F11 Rh2 Sr1(110) surface (I4/mcm), top layer F (out of Rh₂F₄), then RhF₄, from the bulk band edges / HSE06 / ionisation energy 8.14 eV
Sn2(BF4)F3 (Pnma), (001) surface, ending in Sn over F, from the bulk band edges / r²SCAN+rVV10 / E_vac − E_CBM 2.14 eV
InGeTe3 (P-31m), Sb on Te's site, in the growth that favours it most / r²SCAN+rVV10 with HSE06 band edges (remark: further charges may be stable) / formation energy at the VBM for charge state +3 0.24 eV / formation energy at the VBM for charge state +2 0.52 eV / formation energy at the VBM for charge state +1 0.59 eV / formation energy at the VBM for charge state 0 1.11 eV / formation energy at the VBM for charge state -1 1.50 eV
Te1 Zn1 (F4̄3m), interstitial H atom, at the chemical potential limit most favorable to the defect / r²SCAN+rVV10 with HSE06 band edges / energy of defect formation with the Fermi level at the gap centre 2.14 eV
Ag1 Ca1 S3 Sc1 (P2₁/m), Sc antisite on the Ca site, at the chemical potential limit most favorable to the defect / r²SCAN with HSE06 band edges / energy of defect formation with the Fermi level at the gap centre 1.07 eV
La2CuGaSe5 (Cmc21), Cu on Ga's site, in the growth that favours it most / r²SCAN+rVV10 with HSE06 band edges (remark: further charges may be stable) / formation energy at the VBM for charge state -1 1.41 eV / formation energy at the VBM for charge state -2 2.17 eV
Cu2 Mg1 Se3 Si1 Te1 (Cm), vacancy on the Te sublattice / DD-RSH-CAM (remark: further charges may be stable) / (2+/1+) thermodynamic transition level above the valence band edge 0.52 eV / (2+/1+) thermodynamic transition level below the conduction band edge 1.76 eV / (1+/0) thermodynamic transition level above the valence band edge 0.67 eV / donor ionization energy (1+/0) 1.60 eV
F3 In1 Mg1 (C2/m) / r²SCAN+rVV10 / monolayer thickness excluding van der Waals radii 5.90 Å / basal spacing of the crystal 8.41 Å / minimum interlayer atom–atom distance 3.44 Å
Ag0.312Cu2.688PS4 (Pmn21), random alloy / HSE06 / bandgap to the lowest conduction state at the zone-edge wave vector (0, 0.5, 0) 2.56 eV
Sn3Se4 (C2/m), (100) surface, ending in 2 Se over Sn / r²SCAN+rVV10 / work function Φ 5.28 eV
α-GaN, Sc substitutional on Ga complexed with a Ge substitutional on Ga / r2SCAN / binding energy Eb for Ge_Ga• + Sc_Ga× -> (Ge_Ga-Sc_Ga)• (> 0 is attractive) 0.03 eV
Be2 Ge1 P4 Sn1 (I4̄), Sb substitutional on Ge, at the chemical potential limit most favorable to the defect / r²SCAN with HSE06 band edges (remark: further charges may be stable) / formation energy at the VBM for charge state +1 0.36 eV / formation energy at the VBM for charge state 0 1.67 eV
Ge1 In7 Ir1 O8 (F4̄3m), vacancy on the In sublattice, 24g position, fractional coordinates 0.5, 0.25, 0.25, growth environment where the defect forms most readily / r²SCAN with HSE06 band edges / energy of defect formation with the Fermi level at the gap centre 3.59 eV
diamond cubic Si, interstitial F atom complexed with C on a lattice site / r2SCAN / (1+/1−) thermodynamic transition level above the valence band edge 0.60 eV
ScTi2N3 (Immm), (010) surface, ending in ScTi2N3 over ScTi2N3 / r2SCAN / surface energy σ 1.44 J/m²
high-temperature BaSiO₃, interstitial H atom / HSE06 / (1+/1−) thermodynamic transition level above the valence band edge 4.39 eV / (1+/1−) thermodynamic transition level below the conduction band edge 2.00 eV
H6 Na2 Pt1 (Fm3̄m), vacancy on the H sublattice / HSE06 / (1+/0) thermodynamic transition level above the valence band edge 2.49 eV / donor ionization energy (1+/0) 2.11 eV / acceptor ionization energy (0/1−) 3.84 eV / (0/1−) thermodynamic transition level below the conduction band edge 0.77 eV
Bi2CuSnS5 (Cmc21), (010) surface, ending in SnS2 over Bi / r2SCAN / work function Φ 5.25 eV
Mg2VO3 (Immm), neutral O vacancy, site 2d at 0.5 0 0.5, O-rich / r²SCAN+U / change in net magnetic moment 0.0 μ_B
Mg1 O4 Te1 (P2/c), Sm substitutional on Mg / r²SCAN with HSE06 band edges (remark: further charges may be stable) / unpaired electron count excluding 4f shells at charge +1 0.00 / unpaired electron count excluding 4f shells at charge 0 1
Ga1 La1 Pt1(100) surface (Pnma), top layer La, then Ga / r2SCAN / outward relaxation of surface La atoms relative to the slab center -0.21 Å
Ba1 Pt5(101̄1) surface (P6/mmm), top layer Pt, then Pt and BaPt₂ and, on the other side, top layer Pt, then BaPt₂ / r2SCAN / mean surface energy γ 1.62 J/m² / half the trace of the mean surface stress tensor (tensile positive) 1.5 N/m
MoTe1.933O0.067 (P63/mmc), random alloy / HSE06 / band gap from the valence band maximum to the conduction band edge at K 1.33 eV
Ga2 Lu1(011) surface (Imma), top layer Ga, then Ga and Lu / r2SCAN / work function Φ 4.41 eV